Au1 In1 Sn2 (I-4m2, No. 119) / HSE06 / formation energy from the elements 0.08 eV per atom
MgHg2SeTe2 (P3m1) / HSE06 / formation energy from the elements -0.52 eV per atom
Hf2 N4 Nb1 V1 (P3m1, No. 156) / r2SCAN / formation energy from the elements -1.46 eV per atom
O4 Ra3 S2 Sr3 (P-1, No. 2) / optB86b-vdW (remark: doubtful: it includes the strain energy of another functional's geometry) / formation energy from the elements -2.47 eV per atom